Computed values

- GaGe5 (P-3m1): DFT (PBEsol) out-of-plane (c-axis) ρλ product 6.344 10⁻¹⁶ Ω m²
- B2 Ir3 Sr1 (No. 191): r2SCAN meta-GGA out-of-plane (c-axis) ρλ product 23.29 10⁻¹⁶ Ω m²
- Cu2 Mg1 Pd3 (No. 164): r2SCAN meta-GGA out-of-plane (c-axis) ρλ product 11.34 10⁻¹⁶ Ω m²
- Ir1 La1 Zn1 (No. 187): r2SCAN meta-GGA out-of-plane (c-axis) ρλ product 31.49 10⁻¹⁶ Ω m²
- Sb1 Te2 Y3 (No. 164): r2SCAN meta-GGA out-of-plane (c-axis) ρλ product 16.68 10⁻¹⁶ Ω m²
- Ru1 W4 (No. 87): r2SCAN meta-GGA out-of-plane (c-axis) ρλ product 6.061 10⁻¹⁶ Ω m²
- Li1 Ni1 P1 (No. 129), on the lattice of RhNiP: r2SCAN meta-GGA out-of-plane (c-axis) ρλ product 11.34 10⁻¹⁶ Ω m²
- Au1 Cu1 In4 (No. 123): DFT (PBEsol) out-of-plane (c-axis) ρλ product 11.03 10⁻¹⁶ Ω m²
- Ag3 In2 Zn1 (No. 123): DFT (PBEsol) out-of-plane (c-axis) ρλ product 12.02 10⁻¹⁶ Ω m²
- ReB2-type RuB2: r2SCAN meta-GGA out-of-plane (c-axis) ρλ product 7.524 10⁻¹⁶ Ω m²
- Ru1 Ta2 (No. 123): DFT (PBEsol) out-of-plane (c-axis) ρλ product 20.53 10⁻¹⁶ Ω m²
- Ru1 Ti4 W1 (No. 123): DFT (PBEsol) out-of-plane (c-axis) ρλ product 13.01 10⁻¹⁶ Ω m²
- Ge1 Lu1 Te1 (No. 129), on the lattice of ScGeTe: DFT (PBEsol) out-of-plane (c-axis) ρλ product 24.89 10⁻¹⁶ Ω m²
- Ba2 Cd2 Sr1 (No. 164): r2SCAN meta-GGA out-of-plane (c-axis) ρλ product 17.15 10⁻¹⁶ Ω m²
- Ba1 Ge2 Pd1 Rh1 (No. 119): r2SCAN meta-GGA out-of-plane (c-axis) ρλ product 32.17 10⁻¹⁶ Ω m²
- Al2 Mg1 Pt2 Y1 (No. 164): r2SCAN meta-GGA out-of-plane (c-axis) ρλ product 11.54 10⁻¹⁶ Ω m²
- Au2 Ca1 Pd3 (No. 191): r2SCAN meta-GGA out-of-plane (c-axis) ρλ product 12.02 10⁻¹⁶ Ω m²
- Ca1 Mg1 Pd2 Si2 (No. 164): r2SCAN meta-GGA out-of-plane (c-axis) ρλ product 48.04 10⁻¹⁶ Ω m²
- Rh2 Sn2 Sr1 (No. 139): r2SCAN meta-GGA out-of-plane (c-axis) ρλ product 18.00 10⁻¹⁶ Ω m²
- LaLuS2 (R3m): r2SCAN meta-GGA out-of-plane (c-axis) ρλ product 63.15 10⁻¹⁶ Ω m²
- Ba1 In1 Pd1 (No. 187): DFT (PBEsol) out-of-plane (c-axis) ρλ product 19.08 10⁻¹⁶ Ω m²
- Ga2 La1 Si2 (No. 164): DFT (PBEsol) out-of-plane (c-axis) ρλ product 31.05 10⁻¹⁶ Ω m²
- MgCu2Zn3 (P6/mmm): DFT (PBEsol) out-of-plane (c-axis) ρλ product 8.656 10⁻¹⁶ Ω m²
- La2Al2S (R-3m): r2SCAN meta-GGA out-of-plane (c-axis) ρλ product 30.02 10⁻¹⁶ Ω m²
- Sn1 W1 (No. 191), on the lattice of VSn: DFT (PBEsol) out-of-plane (c-axis) ρλ product 8.875 10⁻¹⁶ Ω m²
- B4 Ca1 Nb1 (No. 191): r2SCAN+rVV10 out-of-plane (c-axis) ρλ product 19.13 10⁻¹⁶ Ω m²
- Ti3MoGe2 (P4/mmm): DFT (PBEsol) out-of-plane (c-axis) ρλ product 12.26 10⁻¹⁶ Ω m²
- Hf1 Mg2 Zn3 (No. 123): r2SCAN meta-GGA out-of-plane (c-axis) ρλ product 19.77 10⁻¹⁶ Ω m²
- ZrNi2Si2 (I4/mmm), +1.5% uniaxial strain along [001], other dimensions held: DFT (PBEsol) out-of-plane (c-axis) ρλ product 7.361 10⁻¹⁶ Ω m², strain energy 2.755 meV per atom, tension-positive uniaxial stress 4.234 GPa
- Ba1 Ga1 Ni1 (No. 194): DFT (PBEsol) out-of-plane (c-axis) ρλ product 16.20 10⁻¹⁶ Ω m²
- CaRu2BGe2 (P4/mmm): r2SCAN meta-GGA out-of-plane (c-axis) ρλ product 16.80 10⁻¹⁶ Ω m²
- Al2 Ta1 (No. 123): DFT (PBEsol) out-of-plane (c-axis) ρλ product 7.704 10⁻¹⁶ Ω m²